Simulation summary

Compound, Space group, System, Method, Result
Y2CoSi2, "C2/m, no. 12", species: O2, DFT-r2SCAN, energy released on O2 uptake 12.33 eV per molecule; first-step O2 uptake by mass 4.1 %
NdNi2Bi2, "P4/nmm, no. 129", -, DFT-r2SCAN, D_calc 10.46 g cm⁻³; formation energy ΔE_cp relative to the most competing phases 131 meV per atom; electronic DOS g(E_F) 0.43 per eV per atom